Computed values

| Formula | Space group | Method | Plasma frequency [eV] | Rms Fermi velocity [×10⁵ m/s] | Resistivity times mean free path [×10⁻¹⁶ Ω m²] | Lowest plasma frequency [eV] | Highest plasma frequency [eV] | Resistivity times mean free path along best axis [×10⁻¹⁶ Ω m²] |
|---|---|---|---|---|---|---|---|---|
| ordered SrGa0.5Al0.5 | P21/m, #11 | r2SCAN | 2.90 | 3.76 | 23.6 | 2.23 | 3.59 | 15.6 |
| Ir2Rh3La8 | C2/m, #12 | r2SCAN | 2.42 | 3.12 | 28.2 | 2.24 | 2.59 | 25.4 |
| PtCoFe4Si2 | P-4m2, #115 | r2SCAN | 5.12 | 7.66 | 15.0 | 5.00 | 5.17 | 14.5 |
| InRu2Zr3 | P4/mmm, #123 | r2SCAN | 3.22 | 4.35 | 22.0 | 3.08 | 3.47 | 18.4 |
| BaNiGa4 | Pmma | r2SCAN | 4.11 | 6.46 | 19.8 | 3.69 | 4.46 | 18.2 |
| In7Mg3 | C2/m, #12 | r2SCAN | 7.55 | 11.6 | 10.5 | 7.11 | 7.82 | 9.77 |
| TlNi2Y | Pmma, #51 | r2SCAN | 3.92 | 3.85 | 13.9 | 3.70 | 4.06 | 12.0 |
| Zn8ScY3 | R3m, #160 | r2SCAN | 3.60 | 4.00 | 16.4 | 3.47 | 3.66 | 15.5 |
| Pt5Ni4Co4 | I4/m, #87 | r2SCAN | 4.27 | 3.80 | 14.1 | 4.24 | 4.34 | 12.3 |
| Ni4ZrSc2Ge4 | Immm, #71 | r2SCAN | 2.70 | 2.68 | 20.6 | 2.24 | 3.17 | 17.8 |
| In3Sc2Y | P4/mmm, #123 | r2SCAN | 2.81 | 4.42 | 32.2 | 1.77 | 3.21 | 25.3 |
| YAuAl4Ge2 | R-3m | r2SCAN | 3.92 | 8.00 | 26.3 | 2.04 | 4.57 | 19.2 |